{"compound": "Al2GaAg8", "space_group": "C2/m, no. 12", "method": "DFT-r2SCAN", "Ga-site Vzz [×10²¹ V/m²]": -1.59, "gallium electric field gradient (EFG) asymmetry parameter": 0.57, "Ga quadrupolar coupling constant CQ (absolute value) [MHz]": 6.58, "highest NQR transition frequency for Ga [MHz]": 3.46, "Al-site Vzz [×10²¹ V/m²]": -0.62, "aluminum electric field gradient (EFG) asymmetry parameter": 0.23}
{"compound": "RhRuScSi2", "space_group": "I-4m2, no. 119", "method": "DFT-r2SCAN", "volume [Å^3/atom]": 15.5}
{"compound": "PaK3Ge2O8", "space_group": "P-3m1, no. 164", "method": "DFT-r2SCAN", "Pa-site Vzz [×10²¹ V/m²]": 4.56, "protactinium electric field gradient (EFG) asymmetry parameter": 0.00, "Ge-site Vzz [×10²¹ V/m²]": -13.5, "germanium electric field gradient (EFG) asymmetry parameter": 0.00, "Ge quadrupolar coupling constant CQ (absolute value) [MHz]": 63.8, "highest NQR transition frequency for Ge [MHz]": 10.6}
{"compound": "calcium nitride", "space_group": "Pbcn, no. 60", "method": "DFT-r2SCAN", "volume [Å^3/atom]": 17.4}
{"compound": "Na2Sm2PaS6", "space_group": "C2/m", "method": "DFT-HSE06", "remark": "4f levels left out", "computed minimum direct band gap [eV]": 1.77}
{"compound": "ZnRh4Y2Ge3", "space_group": "P-4m2, no. 115", "method": "DFT-r2SCAN", "Y 4d PDOS per atom integrated over occupied states": 1.9, "occupied Y 4d band center relative to the Fermi level [eV]": -2.71, "Rh 4d PDOS per atom integrated over occupied states": 8.5, "occupied Rh 4d band center relative to the Fermi level [eV]": -2.88, "Zn 3d PDOS per atom integrated over occupied states": 9.9, "occupied Zn 3d band center relative to the Fermi level [eV]": -7.48}
{"compound": "gallium(III) sulfide", "space_group": "P21/c, no. 14", "method": "DFT-r2SCAN", "mh at 10° to the (100) plane normal [m₀]": 0.79, "effective hole mass parallel to b [m₀]": 1.4, "m* of holes at 10° from the c-axis [m₀]": 4.2}
{"compound": "In2Rh2Zr", "space_group": "P-3m1, no. 164", "method": "DFT-r2SCAN", "computed electronic band gap [eV]": 0.00}
{"compound": "ZnPb2O2Cl2", "space_group": "C2/m, no. 12", "method": "r2SCAN+rVV10", "shortest Zn–O distance [Å]": 1.88, "shortest Pb–O distance [Å]": 2.34, "shortest Zn–Cl distance [Å]": 2.69}
{"compound": "manganese dioxide", "space_group": "R-3m, no. 166", "method": "r2SCAN+U+rVV10", "Bader volume averaged over Mn sites [Å³]": 6.8, "Bader volume averaged over O sites [Å³]": 12.3}
{"compound": "Zr2MnFe", "space_group": "Fm-3m", "method": "DFT-r2SCAN", "N_4d(EF) of Zr in states/(eV·Zr atom)": 0.87, "N_3d(EF) of Mn in states/(eV·Mn atom)": 1.06, "N_3d(EF) of Fe in states/(eV·Fe atom)": 0.65}
{"compound": "Cr4AlAgSe8", "space_group": "F-43m, no. 216", "method": "DFT-r2SCAN", "computed logarithmic volume derivative of the minimum direct bandgap [eV]": 2.71, "fractional change in magnetic moment per fractional change in volume": 0.48, "incompressibility K [GPa]": 75.8}